Calculated properties

Formula  Symmetry  Case  Theory  Remark  Result
a parallel bilayer of MgBr2 in AbC BcA stacking  -  sites lettered from the bottom, anions in capitals  DFT-LDA  not checked against measurements  ΔE_stack vs. AbC AbC 1.77 meV per unit cell; spacing of the atomic planes bounding the van der Waals gap 3.151 Å; ω_shear (rigid layers) 14.4 1/cm; ω_LBM (rigid layers) 31.8 1/cm
diffusion of the pair of substitutional Co and a vacancy on Al sites in bulk Al3Sc  -  -  GGA-PBEsol  the same calculation in r2SCAN missed its lab check  energy barrier for migration 1.49 eV
hydroxylated monoclinic ZrO2(-111), with 4.5 bridging OH per nm²  -  reaction O-H* + Sn(NMe2)4 → O-Sn(NMe2)3* + HNMe2 (first ligand exchange), 1.33 nm² cell  r2SCAN+rVV10  -  highest occupied level of the slab relative to the vacuum level before the reaction -6.53 eV; slab ε_LUMO referenced to the vacuum level (before reaction) -2.10 eV; change in outward dipole moment per cell from the initial surface to the transition state 0.38 e Å
hydroxyl-covered anatase TiO₂(001) with a terminal OH density of 4.7 × 10¹⁴ cm⁻²  -  N atom (bonded to N and C) of intact adsorbed benzotriazole, surface coverage 0.78 nm⁻²  r2SCAN ΔSCF on r2SCAN+rVV10 geometries  not checked against measurements; the real surface's full reconstruction is left out  core-level N 1s binding-energy shift (relative to N bonded to N and C in gaseous benzotriazole) 0.12 eV; initial-state part of the N 1s shift (relative to N bonded to N and C in gaseous benzotriazole) 1.48 eV; final-state (screening) part of the N 1s shift (relative to N bonded to N and C in gaseous benzotriazole) -1.36 eV
diamond-cubic Ge  -  Ti at an interstitial site, at the measured lattice, charge +2, spin 1, about C3v symmetry, nucleus: Ge with 4 Ge at 2.44 to 2.45 Å, 6.18 Å from the atom with the most spin, mean of 3 alike  HSE  -  net spin within the atom's Voronoi cell 0.002 electrons; s-orbital spin population in the atom's PAW sphere 0.001 electrons; site-projected net spin of p character (PAW sphere) 0.001 electrons
MgZnSe₂  P4̄m2  Zn-site P, ordered alloy  G0W0@r2SCAN + r2SCAN+rVV10 relaxation energies  a charge may not be stable; an unsure finite-size correction; the host's gap may be too narrow; not converged with the cell's size; not checked against measurements  ε(3+/2+) − Ev 0.68 eV
near-interface Si vacancy in SiO₂/Si₀.₇₅Ge₀.₂₅(110) with the Si₀.₇₅Ge₀.₂₅ strained to match Si  -  2.6 Å into Si₀.₇₅Ge₀.₂₅ from interface 2, local environment 2 Ge + 2 Si  HSE  one site in one model; this method missed its lab check  isotropic HFCC (73Ge) of the atom with the largest spin population, charge state -1 -148.5 MHz
gas-phase reaction Ir(C₂H₄)(acac) + SiH₂Cl₂ → IrH(SiHCl₂)(C₂H₄)(acac)  -  acac: acetylacetonate  ωB97M-V//ωB97X-D3(BJ)  this method missed its lab check on transition metals' reaction enthalpies  reaction enthalpy ΔHr (298 K) -262.6 kJ/mol; ΔG of reaction at 100 °C and 1 bar -193.2 kJ/mol; ΔG of reaction at 200 °C and 1 bar -174.0 kJ/mol; ΔG of reaction at 300 °C and 1 bar -154.9 kJ/mol; ΔG of reaction at 400 °C and 1 bar -135.9 kJ/mol
SiO₂/Si(110) interface  -  Si atom (bonded to 1 H at 1.60 Å, 1 O at 1.61 Å and 2 Si at 2.29 to 2.33 Å; bonded to the added H; 1.2 Å into the Si from the interface) at interstitial H (charge +1; 1.7 Å into the Si from the interface) in a stack  r2SCAN ΔSCF on HSE06 geometries  atoms' shifts narrowly missed their lab check; one small model of the interface; a final state kept from drawing electrons into an empty level; the frozen core made Si's shifts 12% too large in test molecules  binding-energy shift of the Si 2p photoemission line from its mean position in the defect-free Si interior 2.03 eV
the reaction PF* → F* + P* on Rh(100)  -  -  r2SCAN+rVV10//rev-vdW-DF2  not checked against measurements  ΔrE for separately adsorbed species 0.34 eV
diamond cubic Si  Fd-3m  Zn on Si's site next to interstitial Ni, charge -1, spin 1/2, about Cs symmetry, nucleus: Si with 4 Si at 2.33 to 2.36 Å, 4.52 Å from the atom with the most spin, mean of 2 alike  HSE  the isotropic part lacks core polarization  ²⁹Si A-tensor principal component of least magnitude -24.2 MHz; median-magnitude eigenvalue of A(²⁹Si) -24.5 MHz; largest-magnitude principal value of the ²⁹Si hyperfine tensor -35.2 MHz
bare (0001) surface of β-Si₃N₄  -  band of the rock of CH3 bonded to N (the 2nd highest in wavenumber of 3 such; 2 modes per cell) at the reacting site after the step SiMe3(NMe2) → SiMe3* + NMe2*, simulation cell of 1.5 nm²  rev-vdW-DF2  such values missed their lab check in r2SCAN+rVV10; the product may have lower forms  intensity-weighted mean harmonic frequency 1106 1/cm
monoclinic Ga₂O₃  -  Ga-site Re, charge +2, spin 1, on the Ga site with 6 O at a mean 2.00 Å, about C1 symmetry, nucleus: Ga with 4 O at 1.81 to 1.92 Å, 3.41 Å from the atom with the most spin  HSE  the isotropic part lacks core polarization  principal value of A(⁶⁹Ga) closest to zero 29.2 MHz; ⁶⁹Ga A-tensor eigenvalue of intermediate magnitude 29.4 MHz; ⁶⁹Ga principal hyperfine coupling constant (largest in magnitude) 35.7 MHz
an O vacancy holding one H in amorphous In-W-Zn oxide (In:W:Zn = 3:1:2)  -  12 sampled sites that can trap electrons, Fermi level at the conduction band minimum  r²SCAN  a learned potential made the glass; not checked against measurements; single trapped electrons weren't searched, and may be lower in hybrids  fraction of sites with thermodynamically stable charge state +1 92 %; fraction of sites with thermodynamically stable charge state -1 8 %
amorphous InGaZnO_x (In/Ga/Zn molar ratio 1/4/1)  -  O atom (neighbours Ga at 1.87 Å (which has 4 O), Ga at 1.92 Å (5 O), Ga at 1.94 Å (4 O), In at 2.62 Å (6 O)), defect-free quenched configuration #2, spectral broadening 1 eV, measured ZnO peak used as the energy calibration standard  r2SCAN with a full core hole  not checked against measurements; a learned potential made the glass  peak absorption cross section at the oxygen K edge (1st peak out of 2) 1.36 Mb; absolute height of the 2nd of 2 peaks in the oxygen K-edge absorption spectrum 1.16 Mb
an O vacancy near the interface of HfO2/SiO2 on Si(001)  -  3.6 Å into the amorphous HfO2 from interface 3, the second interface of SiO2 with HfO2, at a site bonded to 3 Hf  r²SCAN  one site in one model; shallow levels aren't counted; a lower structure may be missing  preferred charge state for a Fermi level at the Si valence-band edge 2 e; stable charge q with the Fermi energy at the bottom of the Si conduction band 0.00 e
gas-phase ligand exchange MoHCp(CO)3 + SiH2Cl2 → MoCpCl(CO)3 + SiH3Cl  -  -  ωB97X-D3(BJ)  -  entropy of the singlet transition state relative to the separated reactants at 298 K and 1 bar -178.1 J/(mol K); zero-point energy correction to the activation enthalpy from separated reactants (singlet pathway) 4.7 kJ/mol
Si0.5Ge0.5(100)-(2×1), with one Cl on each dimer atom  -  O atom (in C4H10AlO; bonded to C and Al) of reacted AlMe2(OiPr) (split into C4H10AlClO (with Cl from the slab, with no bond to the surface) and CH3 (on Ge)), coverage 0.82 per nm²  r2SCAN ΔSCF on r2SCAN+rVV10 geometries  its lab check passed, but had no case like this; one random arrangement of the alloy; other products may be lower  BE(O 1s) relative to E_vac of the surface prior to adsorption (single-line experimental calibration) 536.32 eV
product adduct of the vapor-phase abstraction step Ti(CH₃)Cl₃ + OH → Ti(CH₂)Cl₃ + H₂O  -  doublet spin state  ωB97X-D3(BJ)  -  distance between the C and H atoms whose bond is broken in the reaction 3.47 Å; Mayer bond order for the carbon–hydrogen bond that undergoes cleavage in the reaction 0.00; O-H bond distance (bond that forms during the reaction) 0.97 Å; Mayer bond index of the O-H bond that the reaction creates 0.95
Al/Al(111), single adatom at an A-type step with alternating Al and W edge atoms  -  -  transition-state theory on RPBE with PBEsol's prefactor  the same calculation in r2SCAN+rVV10 missed its lab check on barriers; the adatom is metastable, as it's lower once it enters or rearranges the surface; probably depends on the cell's size; the added element's arrangement is assumed; only a scale, as the barrier is under 3 kT  interlayer mass-transport rate per path, hopping mechanism, downward, at 25 °C 2.1e+12 s⁻¹; interlayer mass-transport rate per path, hopping mechanism, downward, at 100 °C 2.3e+12 s⁻¹; interlayer mass-transport rate per path, hopping mechanism, downward, at 250 °C 2.5e+12 s⁻¹; interlayer mass-transport rate per path, hopping mechanism, downward, at 400 °C 2.7e+12 s⁻¹
amorphous InGaZnO_x (In/Ga/Zn molar ratio 1/3/6)  -  O atom (bonded to 1 In, 1 Ga and 1 Zn at 1.82 to 2.17 Å), defect-free, melt-quenched sample 8  r2SCAN with semicore states  such values missed their lab check; a learned potential made the glass  oxygen-17 quadrupolar coupling C_Q 5.39 MHz
Pd diffusion along the coincidence interface of Cu(111) with Ru(0001)  -  13:12 coincidence cell, rotation angle 16.1°, Ru strained by -2.7% and -2.7%  GGA-PBEsol  the same calculation in r2SCAN missed its lab check; an idealized interface  substitutional palladium energy relative to the most stable palladium state there 0.00 eV; substitutional palladium–copper vacancy pair energy relative to the most stable palladium state there 0.92 eV
Ti  P6₃/mmc  Cl at an interstitial site, most favorable position, Cl 6-fold coordinated by Ti, with respect to Cl in gaseous Cl₂  PBEsol on rescaled r2SCAN geometries  not checked against measurements  E_sol (no ZPE) -0.72 eV; heat of solution with the ZPE correction calculated in r2SCAN -0.67 eV
(111)-oriented TiN with one NH on every N site of the next growth layer  -  S atom (in CH3O3S, which has no bond to the surface; bonded to 3 O and C) of reacted MeSO3H (split into CH3O3S (with no bond to the surface) and H (on N)), surface coverage 1.08 nm⁻²  r2SCAN on r2SCAN+rVV10 geometries  an idealized termination; other products may be lower; the hole is probably overscreened in this small cell  final-state Bader charge of S, including the core-hole charge 2.39 e; increase in the adsorbate's Bader electron population with the core hole (an overestimate of the charge transfer) 0.18
NbN  P6̄m2  In at an interstitial site  PBEsol on r2SCAN geometries  not checked against measurements; it pushes an atom of Nb off its site  heat of solution of In from bulk indium 14.01 eV
ZB InP  -  In-on-P antisite defect, charge -1, spin 1/2, about Cs symmetry, nucleus: In with 4 P at 2.55 to 2.56 Å, 6.51 Å from the atom with the most spin, mean of 2 alike  r2SCAN on HSE06 geometries  -  net spin within the atom's Voronoi cell 0.013 electrons
In-Ga-O in the amorphous phase (In:Ga at. ratio 2:1)  -  In atom (bonded to 6 O; 3.39 Å from the defect) at an O vacancy (charge +2; the missing O was bonded to 3 In; nearest metals In at 2.2 Å, In at 2.3 Å, In at 2.5 Å, In at 3.4 Å and In at 3.4 Å)  LAK on r2SCAN geometries  such values missed their lab check, which had only other elements; a learned potential made the glass  QCC C_Q for In-115 195 MHz
amorphous In₃GaZn₂O₈ capped with amorphous HfO₂  -  O atom (bonded to 1 H at 0.96 Å, 1 Zn at 2.14 Å and 2 Hf at 2.15 to 2.76 Å; bonded to the added H; 1.0 Å into the amorphous HfO2 from the interface) at interstitial H (charge +1; 0.2 Å into the amorphous HfO2 from the interface) in a stack  PBEsol ΔSCF on HSE06 geometries  atoms' shifts narrowly missed their lab check; one small model of the interface  O 1s core-electron binding energy shift (ΔCEBE), zeroed at the interior average of the amorphous HfO₂ film without the defect 1.67 eV; O 1s ΔBE (initial-state part, ref. mean BE inside a-HfO₂ without the defect) 1.11 eV; ΔBE(O 1s), final-state component, w.r.t. avg. BE inside defect-free a-HfO₂ 0.56 eV
gallium vacancy in the vicinity of the interface between a pseudomorphic Al₀.₅Ga₀.₅N layer and GaN(0001)  -  1.0 Å into the Al0.5Ga0.5N from interface 2, the N face, (000-1), of GaN against Al0.5Ga0.5N, at a site bonded to 4 N, Fermi level at the VBM of GaN, against α-Ga  r²SCAN  one site in one model; the defect moves or rebonds away from this site; not checked against measurements  ΔHf (q = +4) 8.41 eV; ΔHf (q = +3) 7.82 eV; ΔHf (q = +2) 8.11 eV
clean h-La₂O₃(0001) surface  -  ordered monolayer of the thiol C4H10S (R-SH → RS* + H*, R = butyl, H* on a surface anion), 2.99 molecules/nm², 2 per cell  BEEF-vdW on rev-vdW-DF2 geometries  not checked against measurements; includes a rearrangement of the surface  SAM formation energy per molecule vs the unfunctionalized surface and gas-phase precursor (negative if exothermic) -1.07 eV
β-ZrF₄(1̄11) surface  -  ligand transfer F* + In(CH3)3 → CH3* + InF(CH3)2, which hands CH3 to a top Zr atom (originally bonded to 6 F), cell area 1.80 nm²  r2SCAN+rVV10  this method missed its lab check on barriers; a higher saddle may lie on the way; a lower path may exist; the barrier may be largely the molecule's release from another site; the saddle may be that of another motion  transition state energy with respect to the separated reactants -0.33 eV; reverse reaction barrier with the products still adsorbed 0.75 eV; overall activation barrier including product desorption (maximum energy increase from any state to a subsequent one) 2.20 eV
amorphous InGaZnO_x (In/Ga/Zn molar ratio 3/2/1)  -  nearest metal to an H on metal at an O vacancy holding one H (charge +1)  LAK ΔSCF on r2SCAN geometries  not checked against measurements; a learned potential made the glass; without the cell's charged background, about 0.2 eV higher per unit of positive charge; some sites include a lasting rearrangement of the glass  min. ΔBE(In 3d) (10 In sites, vs. mean In BE of the defect-free film) -0.29 eV; highest indium 3d binding-energy shift among the 10 sites occupied by indium, with that element's mean in the defect-free film taken as zero 0.82 eV; ΔEB(In 3d) averaged over the 4 sites with a first coordination shell of 4 O and 1 H, measured from the mean In value in the film without defects 0.21 eV; ΔEB(In 3d) averaged over the 6 sites with a first coordination shell of 5 O and 1 H, measured from the mean In value in the film without defects 0.00 eV